First-principles data

| Compound | Case | Theory | Remark | Minimum incident He ion energy to reach the recoil threshold [eV] | Minimum incident Ne ion energy to reach the recoil threshold [eV] | Minimum incident Ar ion energy to reach the recoil threshold [eV] | Minimum incident Kr ion energy to reach the recoil threshold [eV] | Minimum incident Xe ion energy to reach the recoil threshold [eV] | Threshold electron energy for knock-on ejection [keV] |
|---|---|---|---|---|---|---|---|---|---|
| Si(110), with one H on each top Si atom, then modified (added HCl: 1.6 per nm²) | recoil ejection of Cl from the surface, kick along the outward normal to the Cl atom, which has 1 Cl-Si bond to the surface and is outermost, 1.25 nm² cell at 0 K | r2SCAN molecular dynamics | this method missed its lab check on differences between elements' cohesive energies; from the kinematics of one elastic head-on hit from behind, so not a sputtering threshold | 11.4 | 4.49 | 4.17 | 4.97 | 6.20 | 63.2 |